Computed values

Crystal, System, Functional, Remark, Result
otherwise H-covered GaN(000-1), "reaction C2H5* → C2H5(g) (desorption of a radical) at a surface N atom, H on three top atoms in four, a neighbouring N bears H, 1.05 nm² cell", HSE06-D3(BJ)//r²SCAN+rVV10, not checked against measurements, desorption energy 3.90 eV
t-HfO2 (space group P42/nmc) co-doped with 6.25% La and 6.25% Al on cation sites plus 3.12% compensating V_O per O site, "zero pressure, one Hf28La2Al2O62 SQS", r²SCAN+rVV10, "the tetragonal cell is distorted, and is tetragonal only on average", effective coordination number of La 7.6; mean bond length of La 2.469 Å; effective coordination number of Hf 6.6; mean bond length of Hf 2.128 Å; effective coordination number of Al 4.0; mean bond length of Al 1.799 Å
"SiH3N(CH3)2(a) → N(CH3)2(a) + SiH3(a) at the Si-terminated MoSi2(112) surface, tetragonal polymorph", -, rev-vdW-DF2, this method missed its lab check, activation barrier from the adsorbed reactant 0.44 eV; energy of the transition state relative to the gas-phase reactant -0.84 eV
gas-phase dissociative electron attachment e⁻ + Sc(MeCp) → Sc + MeCp⁻, -, PBE0-D3(BJ)//ωB97X-D3(BJ), not checked against measurements, thermochemical threshold energy at 0 K 2.12 eV
a-InGaZnO (In:Ga:Zn = 10:1:1), "O atom (bonded to 2 In and 2 Zn; 3.74 Å from the defect) at an O vacancy holding one H (charge +1; as H on metal; the missing O was bonded to 2 In, 1 Ga and 1 Zn; nearest metals In at 2.1 Å, Zn at 2.2 Å, In at 2.2 Å, Ga at 2.4 Å and In at 3.6 Å)", DFT-r2SCAN, such values missed their lab check; a learned potential made the glass, quadrupole coupling C_Q of ¹⁷O 2.82 MHz; field-gradient asymmetry η 0.57
Cu_n cluster (n = 4) adsorbed on a 1T-phase PtSe2 monolayer, "lowest-energy structure found, unreacted with the surface", r²SCAN+rVV10, this method missed its lab check, binding energy per atom against isolated adatoms (positive if bound) 0.43 eV; energy per atom relative to the bulk metal 1.58 eV; binding energy per atom against free atoms (positive if bound) 2.56 eV; energy to split into adsorbed clusters of 2 and 2 atoms 1.26 eV
MoBr4 adsorbed on Mo(110) precovered with 8.0 N per nm², 1.12 nm² cell, rev-vdW-DF2, "the layer rearranges into a higher form than its reference, and a lower one may exist; an adsorbed state may be short-lived; it may split as it lands", net Bader charge on the adsorbate -0.58 e; work function change on adsorption 0.23 eV; highest harmonic wavenumber of the adsorbate 290 cm-1
clean W(110), "reaction MoO2Cl2 → MoO2Cl* + Cl* at a full inhibitor layer of trimethoxy(propyl)silane (bound by Si(nPr)(OMe)3 → SiC5H13O2* + CH2O* + ½ H2; 2.0 per nm²), less one molecule per cell,, lateral cell area: 1.48 nm²", optB88-vdW//r²SCAN+rVV10, "not checked against measurements; a higher saddle may lie on the way; from a constrained structure, not a true saddle; the reference layer relaxed to a lower form", transition-state energy (relative to the separated reactants) -4.51 eV